First-principles data

| crystal | symmetry | theory | remark | result |
|---|---|---|---|---|
| MgScIr2Ga2 | P-3m1 | DFT (PBEsol) | - | c33 134.8 GPa; c44 67.01 GPa; Voigt-Reuss-Hill Poisson ratio ν_VRH 0.290; speed of sound (longitudinal, polycrystalline) 4.486 km s⁻¹; polycrystalline shear wave velocity 2.440 km s⁻¹; Debye temperature from elastic constants 325.6 K |
| SrNi4P2 | P42/mnm, No. 136 | DFT (PBEsol) | - | c33 234.2 GPa; c44 101.8 GPa; Voigt-Reuss-Hill Poisson ratio ν_VRH 0.291; speed of sound (longitudinal, polycrystalline) 6.090 km s⁻¹; polycrystalline shear wave velocity 3.304 km s⁻¹; Debye temperature from elastic constants 464.5 K |
| HfTa2Al2 | P4/mbm, No. 127 | DFT (PBEsol) | - | c33 234.2 GPa; c44 129.0 GPa; Voigt-Reuss-Hill Poisson ratio ν_VRH 0.236; speed of sound (longitudinal, polycrystalline) 5.122 km s⁻¹; polycrystalline shear wave velocity 3.013 km s⁻¹; Debye temperature from elastic constants 383.9 K |
| NbRhPtPd | I-4m2, No. 119 | HSE06 hybrid DFT | - | c33 381.5 GPa; c44 146.8 GPa; Voigt-Reuss-Hill Poisson ratio ν_VRH 0.314 |
| CsHgTlCl6 | P312, No. 149 | DFT (PBEsol) | - | c33 14.70 GPa; c44 5.46 GPa; Voigt-Reuss-Hill Poisson ratio ν_VRH 0.372; speed of sound (longitudinal, polycrystalline) 2.244 km s⁻¹; polycrystalline shear wave velocity 1.013 km s⁻¹; Debye temperature from elastic constants 104.6 K |
| Ru3RhAl4 | P4/mmm | DFT (PBEsol) | - | c33 353.9 GPa; c44 128.7 GPa; Voigt-Reuss-Hill Poisson ratio ν_VRH 0.276; speed of sound (longitudinal, polycrystalline) 6.774 km s⁻¹; polycrystalline shear wave velocity 3.770 km s⁻¹; Debye temperature from elastic constants 529.5 K |
| MgLa2Zn4Si3 | P-4m2, No. 115 | HSE06 hybrid DFT | - | c33 132.7 GPa; c44 59.29 GPa; Voigt-Reuss-Hill Poisson ratio ν_VRH 0.220 |
| Zr5VRu4 | P4/mmm, No. 123 | DFT (PBEsol) | not the ground state; doubtful | c33 306.7 GPa; c44 67.34 GPa; Voigt-Reuss-Hill Poisson ratio ν_VRH 0.311; speed of sound (longitudinal, polycrystalline) 5.679 km s⁻¹; polycrystalline shear wave velocity 2.977 km s⁻¹; Debye temperature from elastic constants 385.5 K |
| HfTi2C2N | P3m1 | DFT (PBEsol) | - | c33 526.3 GPa; c44 208.0 GPa; Voigt-Reuss-Hill Poisson ratio ν_VRH 0.197; speed of sound (longitudinal, polycrystalline) 8.049 km s⁻¹; polycrystalline shear wave velocity 4.943 km s⁻¹; Debye temperature from elastic constants 741.9 K |
| TaCo6Si6 | P6/mmm, No. 191 | DFT (PBEsol) | - | c33 551.1 GPa; c44 134.9 GPa; Voigt-Reuss-Hill Poisson ratio ν_VRH 0.235; speed of sound (longitudinal, polycrystalline) 7.473 km s⁻¹; polycrystalline shear wave velocity 4.397 km s⁻¹; Debye temperature from elastic constants 643.8 K |
| Ir2Zn2B | P4/mbm, No. 127 | DFT (PBEsol) | - | c33 310.1 GPa; c44 61.11 GPa; Voigt-Reuss-Hill Poisson ratio ν_VRH 0.350; speed of sound (longitudinal, polycrystalline) 4.879 km s⁻¹; polycrystalline shear wave velocity 2.343 km s⁻¹; Debye temperature from elastic constants 332.0 K |
| CaNi4Si2 | I4/mcm, No. 140 | DFT (PBEsol) | - | c33 292.5 GPa; c44 36.38 GPa; Voigt-Reuss-Hill Poisson ratio ν_VRH 0.364; speed of sound (longitudinal, polycrystalline) 6.043 km s⁻¹; polycrystalline shear wave velocity 2.791 km s⁻¹; Debye temperature from elastic constants 396.0 K |
| Ti3Zn2Ga | P4/mmm, No. 123 | DFT (PBEsol) | - | c33 173.5 GPa; c44 111.1 GPa; Voigt-Reuss-Hill Poisson ratio ν_VRH 0.306 |
| Ge2Bi2S5 | P-3m1, No. 164 | rVV10 | - | c33 54.41 GPa; c44 25.86 GPa; Voigt-Reuss-Hill Poisson ratio ν_VRH 0.242 |
| ScTiSi | P4/nmm, No. 129 | DFT (PBEsol) | - | c33 229.7 GPa; c44 63.36 GPa; Voigt-Reuss-Hill Poisson ratio ν_VRH 0.288 |
| Ca2CuAl3 | P63/mmc, No. 194 | DFT (PBEsol) | - | c33 132.8 GPa; c44 42.69 GPa; Voigt-Reuss-Hill Poisson ratio ν_VRH 0.212; speed of sound (longitudinal, polycrystalline) 6.251 km s⁻¹; polycrystalline shear wave velocity 3.779 km s⁻¹; Debye temperature from elastic constants 460.4 K |